formula, symmetry, method, result
Ca3LaIr8, "P3m1, No. 156", r²SCAN, "absorption cross section per particle volume (C_abs/V) for a small sphere immersed in water, 400 to 700 nm 14 μm²/μm³; absorption cross section per particle volume (C_abs/V) for a small sphere immersed in water, 700 to 1350 nm 3.3 μm²/μm³"
Ba3Pd4Zn2, C2/m, r²SCAN, volume 25 Å3/atom